Calculations on MgCo₄Ge₆ (I4̄2m) with DFT (r2SCAN) yield an intensity reflection coefficient at 450 nm of 48 %, an intensity reflection coefficient at 550 nm of 48 %, an intensity reflection coefficient at 633 nm of 46 % and an intensity reflection coefficient at 650 nm of 46 %.

With DFT (r2SCAN), we obtain for Zr₃Pd₂Zn₉ (Immm) a volume of 15.9 A^3/atom.

Calculations on Ca2MgIn9 (P4/mmm) with DFT (r2SCAN) yield a 11 component of the elastic stiffness tensor in Voigt notation of 61.8 GPa, a 12 component of the elastic stiffness tensor in Voigt notation of 31.0 GPa, a 13 component of the elastic stiffness tensor in Voigt notation of 34.4 GPa, a 33 component of the elastic stiffness tensor in Voigt notation of 59.4 GPa, a 44 component of the elastic stiffness tensor in Voigt notation of 19.7 GPa and a 66 component of the elastic stiffness tensor in Voigt notation of 20.2 GPa.

With DFT (r2SCAN), we obtain for Y₂AgO₄ (I4/mmm) a nearest-neighbour bond length d(Ag–O) of 2.01 Å and a nearest-neighbour bond length d(Y–O) of 2.29 Å.